With LAK, we obtain for a sheet of PTeAsSe2 (+6% uniaxial strain in its plane, at right angles to a shortest lattice vector) (remark: doubtful) an electron affinity χ of 4.52 eV.

With DFT-PBE, we obtain for a sheet of Ga2SeS (+1% biaxial strain in its plane) (remark: doubtful) an electron affinity χ of 4.04 eV.

Calculations on a two-dimensional crystal of Bi3SbSe6 with DFT (r2SCAN) (remark: doubtful) yield an electron affinity χ of 4.94 eV.

Calculations on a two-dimensional crystal of V2MoO8 (vanadium molybdenum oxide) (+1% uniaxial strain along a shortest lattice vector) with rSCAN (remark: doubtful) yield an electron affinity χ of 7.27 eV.

With hybrid DFT (HSE06), we obtain for a sheet of HfSnS2Se2 (+1.5% uniaxial strain in its plane, at right angles to a shortest lattice vector) (remark: doubtful) an electron affinity χ of 6.11 eV.

Calculations on a sheet of HfNBr with DFT-PBE yield an electron affinity χ of 4.05 eV.

Calculations on a two-dimensional crystal of WSSe with DFT-PBE (remark: doubtful) yield an electron affinity χ of 3.95 eV.

Calculations on a sheet of ScInSe2Te with hybrid DFT (HSE06) (remark: doubtful) yield an electron affinity χ of 4.52 eV.